Computed values

A (11-20)-oriented surface of Nb2CP MAX phase (t_film = 6.5 Å) was studied in r2SCAN, where its E_surf equals 2.5 J m-2.
A (0001)-oriented surface of K2O (space group P-3) (t_film = 9.1 Å) was studied in PBE, where its E_surf equals 0.0 J m-2.
Within PBE, the (100) surface of GaAl4As5 (space group Imm2) (8.0 Å film) (remark: doubtful: it includes the strain energy of another functional's geometry) is found to have an E_surf of 0.7 J m-2.
Within PBEsol, a (0001)-oriented surface of Co3Si (space group P63/mmc) (t_film = 7.8 Å) is found to have an E_surf of 2.6 J m-2.
A (0001)-oriented surface of quartz-type GeO2 (t_film = 7.7 Å) was studied in rev-vdW-DF2, where its E_surf equals 1.1 J m-2.
Within r²SCAN+rVV10, a (11-20)-oriented surface of wurtzite CdO (t_film = 5.5 Å) (remark: doubtful: it includes the strain energy of another functional's geometry) is found to have an E_surf of 1.1 J m-2. In the lab, CdO (Fm-3m) shows a mean surface energy of 0.5 J/m² (rough surface enthalpy from heat of dissolution of powder, heat of solution calorimetry).
A (100)-oriented surface of monoclinic Y2O3 (t_film = 11.3 Å) was studied in r2SCAN (remark: doubtful: it includes the strain energy of another functional's geometry), where its E_surf equals 1.3 J m-2. In the lab, Y2O3 (monoclinic, C2/m) shows a mean surface energy of 2.78 J/m² (surface enthalpy).
Within rSCAN, the (110) surface of Al3PN2 (space group Cmc21) (15.1 Å film) (remark: doubtful: it includes the strain energy of another functional's geometry) is found to have an E_surf of 1.4 J m-2.
The (010) surface of BaSeS (space group Cc) (9.6 Å film) was studied in PBE+D3(BJ) (remark: doubtful: it includes the strain energy of another functional's geometry), where its E_surf equals 0.7 J m-2.
The (010) surface of ZrTiSi2 (space group P21/m) (5.6 Å film) was studied in LDA, where its E_surf equals 2.2 J m-2.
A (010)-oriented surface of CSi7 (space group Cm) (t_film = 7.3 Å) was studied in PET-OMat-S (machine-learned potential), where its E_surf equals 1.2 J m-2.
Within PET-OMAD-S (machine-learned potential), the (110) surface of HfZrN2 (space group P4/mmm) (6.9 Å film) is found to have an E_surf of 1.4 J m-2.